Simulation summary

SnMg2GeP4 in I-4, #82 by r²SCAN -> average second-order on-site IFC of Mg atoms 102 N/m, average second-order on-site IFC of Sn atoms 188 N/m, average second-order on-site IFC of Ge atoms 205 N/m, average second-order on-site IFC of P atoms 163 N/m